Computed values

We ran transition-state theory on optB88-vdW//r²SCAN+rVV10 (no better than guessing on published processes) on the initial uptake of MoCl5 after the inhibitor pyridine (100 Pa; a full layer wherever it stays) on bare Mo(110) against ZrO2(-111) (monoclinic, hydroxylated, 4.5 bridging OH per nm²) (p_precursor = 10 Pa) (remark: r2SCAN+rVV10 missed its lab check on sticking probabilities; first steps on ideal surfaces, not a film's selectivity; this approach missed its lab check on selectivity; uptake on Mo(110) may be too high; uptake on ZrO2 may be too high) and found that its log10 of the uptake rate ratio of Mo(110) to ZrO2 at 250 °C is 0.0.